Calculated properties

We ran PBEsol on the (100) CaMnSi surface [No. 129] (film 5.8 angstroms in thickness) and found that its work function is 3.18 eV. We ran PBEsol on HfZrTiN₃ [No. 156] and found that its lowest optical phonon at the zone centre (negative if imaginary) is 130.3 cm⁻¹. When the (10-10) IrPd₃ surface [No. 164] (film 7.0 angstroms in thickness) is calculated with LDA, the surface energy is 2.12 J/m2. We ran PBEsol on substitutional O on the P site (O_P) in NbP [No. 194] (O doping level: 5.56%) and found that its lattice constant a is 3.253 Å, its lattice constant c is 6.686 Å, its mean distance from the doped site to its 6 nearest neighbours is 2.479 Å and its change in volume per atom is -1.262 %.